First-principles data

We ran HSE06 on K2Na2TiTe4 (C222) and found that its volume per atom is 42 Å^3/atom.
We ran PBEsol on strontium scandate (SrSc₂O₄) (Ama2) and found that its lowest optical-branch frequency at the BZ center (negative for an imaginary mode) is -51.88 cm⁻¹, its ε∞ (isotropic average) is 3.521 and its polarization-averaged long-wavelength refractive index is 1.876.
When GaAl2P3 (Imm2) (+3% biaxial strain in the (001) plane) is calculated with HSE06, the computed band gap is 1.9 eV.
When Y₂NbVO₈ (I-4m2) is calculated with LDA, the ΔHf is -3.4 eV/atom.